Computed values

[rev-vdW-DF2 on r²SCAN+rVV10 geometries] normal-density SiO2 continuous random network generated by bond switching, reaction Si-O + NH3 → Si-NH2 + H-O of one molecule with one Si-O bond, for one 1.63 Å Si–O bond chosen for its low-energy transition state, attacked Si coordinated by 4 O, leaving O by 2 Si, Si–O–Si angle 133° (remark: not checked against measurements; the glass is a bond-switching model; other bonds change too): energy of the molecule beside the bond before it reacts (relative to the free gas and the empty glass) = -0.55 eV